Within HSE06@PBE, WMoTe4 (No. 8) is found to have a computed electronic band gap of 1.23 eV.

titanium disulphide (110) (No. 122) (5.7 Å film) was studied in PBEsol, where its ⟨dNN⟩ equals 2.273 Å, its extent of the slab's atomic coordinates along the surface normal equals 3.181 Å and its shortest interatomic distance equals 2.269 Å.

Within PBEsol, Bi2AlRuO6 (No. 148) (remark: doubtful) is found to have a DOS within ~0.4 eV of EF of 0.354 states/eV per atom and a degree of spin polarisation around EF of -63.72 %.

BiSbTe (11-20) (No. 156) (6.6 Å film) was studied in PBE (remark: doubtful: it includes the strain energy of another functional's geometry), where its surface energy per unit area equals 0.32 J/m2.

Within PBEsol, Fe substituting for Co (site 3 of 3) in MnCo4Ni3 (P-4m2) (12.5% Fe) is found to have a DOS within ~0.4 eV of EF of 1.151 states/eV per atom, a degree of spin polarisation around EF of -23.83 %, a total spin moment ms of the cell of 22.85 μ_B and a largest on-site spin moment of 2.950 μ_B.

Oxygen-site nitrogen in cubic zirconium oxide sulfide (12.5% N) was studied in PBEsol, where its length of lattice vector a equals 5.680 Å, its average distance from the impurity site to the 3 nearest atoms equals 2.079 Å and its volume change per atom equals 0.177 %.

Within r²SCAN, half-Heusler TiNiSi (110) (9.9 Å film) (remark: doubtful: the gap is so narrow that the bands may be crossed or inverted) is found to have a computed electronic band gap of 0.12 eV.

Within PW91, a freestanding sheet of Bi2Sb2Se2STe3 (remark: doubtful) is found to have a valence band maximum below the vacuum level of 5.49 eV.